DFT results

TiMoNi2Al4 (space group Pmm2) | PBEsol | DOS within ~0.2 eV of E_F: 0.629 states/eV per atom
Ti2NbSb (space group Ama2), -0.75% biaxial strain in the (001) plane | PBEsol | DOS within ~0.2 eV of E_F: 1.349 states/eV per atom | strain energy per atom: 0.946 meV atom⁻¹ | avg. in-plane stress (+ = tension): -1.207 GPa
Mn4N (space group Pm-3m), +1.6% uniaxial strain along [111], other dimensions held | LDA | DOS within ~0.2 eV of E_F: 0.943 states/eV per atom | spin polarisation of the electronic states near the Fermi level: 55.89 % | maximum local spin moment: 2.698 Bohr magnetons | strain energy per atom: 3.793 meV atom⁻¹ | uniaxial tensile stress (negative in compression): 7.632 GPa [measured: unstrained Mn4N (ε, Pm-3m): ordered moment 3.53 μB (for Mn, 300 K, corner site Mn I (0,0,0), neutron diffraction)]
Zr6SiAs2 (space group P-62m), on the lattice of Zr6SiSb2 | LDA | DOS within ~0.2 eV of E_F: 0.454 states/eV per atom
UV2 (space group Fd-3m) | HSE06 | DOS within ~0.2 eV of E_F: 1.318 states/eV per atom
BePb2SnTe4 (space group P2/m) | vdW-DF-cx | DOS within ~0.2 eV of E_F: 0.081 states/eV per atom
ZnGa6Al (space group P4/mmm), at 10 GPa | PBEsol (remark: doubtful: it relaxed to a cell whose proportions differ from the given one's by over 8%) | DOS within ~0.2 eV of E_F: 0.317 states/eV per atom
TaSn2S4Se2 (space group C2/m) | r2SCAN+rVV10 | DOS within ~0.2 eV of E_F: 0.196 states/eV per atom
Sc4Ag2ZnAl (space group R-3m) | HSE06 | DOS within ~0.2 eV of E_F: 0.526 states/eV per atom | Poisson's ratio (Voigt–Reuss–Hill average): 0.308 | longitudinal sound speed in the polycrystalline material: 5.051 km s⁻¹ | v_t (polycrystal): 2.663 km s⁻¹ | θ_D from elastic constants: 327.3 K
RuNi5 (space group Amm2), +3.6% biaxial strain in the (010) plane | HSE06 (remark: doubtful: the cells may be in different spin or electronic states, so their differences needn't come from the stated change) | DOS within ~0.2 eV of E_F: 0.406 states/eV per atom | spin polarisation of the electronic states near the Fermi level: -38.40 % | maximum local spin moment: 1.232 Bohr magnetons
HfZr2Se6 (space group P-3m1) | LAK | DOS within ~0.2 eV of E_F: 0.218 states/eV per atom
In2ZnN (space group Cmcm), +1.5% uniaxial strain along [100] | LDA | DOS within ~0.2 eV of E_F: 0.221 states/eV per atom